P at the Σ9 (221)[1-10] symmetric tilt grain boundary in fcc Cu, 1.3 solute atoms per nm² | r2SCAN (remark: this method missed its lab check) | segregation energy from its most stable site in bulk Cu (negative if bound) (most stable site) -0.61 eV